Simulation summary

r²SCAN predicts that the YVO<sub>2</sub>(SeO<sub>3</sub>)<sub>2</sub> (110) surface in Aem2 (O termination above O and O) has a surface energy of 0.4 J m⁻².
r²SCAN predicts that the (001) surface of Fe5B3 in I4/mcm (ending in half a plane of B over 2 Fe) has a scalar surface stress ½ Tr f (positive if tensile) of 0.9 N/m.
r²SCAN predicts that the strontium bismuth tantalum oxide (100) surface in Aea2 (a half layer of O termination above SrBi<sub>2</sub>Ta<sub>2</sub>O<sub>3</sub>) has a surface energy of 1.2 J m⁻².
r2SCAN with HSE06 band edges gives Ti incorporated on the Al sublattice in dialuminum trisulfide in I4<sub>1</sub>/amd (site 16h at 0 0.02 0.67, in the growth that favours it most) a defect formation energy ΔH<sub>D</sub>,q (q = +1, E<sub>F</sub> = E<sub>V</sub>) of -0.79 eV, a defect formation energy ΔH<sub>D</sub>,q (q = 0, E<sub>F</sub> = E<sub>V</sub>) of 0.49 eV and a defect formation energy ΔH<sub>D</sub>,q (q = -1, E<sub>F</sub> = E<sub>V</sub>) of 3.00 eV.
r²SCAN predicts that the Mn<sub>5</sub>Fe<sub>3</sub> (221) surface in Cmmm (Mn<sub>5</sub>Fe<sub>3</sub> termination above Mn<sub>5</sub>Fe<sub>3</sub>) has a surface energy of 2.0 J m⁻².
r²SCAN gives the Ba<sub>2</sub>SrBN<sub>3</sub> (100) surface in P4/mmm (a half layer of Ba<sub>2</sub>N termination above SrBN<sub>2</sub>) (remark: The ionisation energy lies outside the usual range, so it may be wrong) a vertical relaxation of surface barium (negative towards the centre of the slab) of -0.14 Å and a vertical relaxation of surface nitrogen (negative towards the centre of the slab) of -0.62 Å.
HSE06 predicts that GeAsTe<sub>3</sub> in P-31m has a calculated E<sub>g</sub> (monolayer) of 1.30 eV.
r²SCAN gives Ga on Zr's site next to N on O's site in monoclinic ZrO2 in P21/c a ΔE relative to the closest pair (lowest found, q = -2, d = 3.88 Å) of 0.03 eV, a ΔE relative to the closest pair (lowest found, q = -2, d = 4.05 Å) of 0.14 eV, a ΔE relative to the closest pair (lowest found, q = -2, d = 4.27 Å) of 0.02 eV, a ΔE relative to the closest pair (lowest found, q = -2, d = 4.4 Å) of 0.04 eV, a ΔE relative to the closest pair (lowest found, q = -2, d = 4.47 Å) of 0.12 eV and a ΔE relative to the closest pair (lowest found, q = -2, d = 4.52 Å) of 0.04 eV.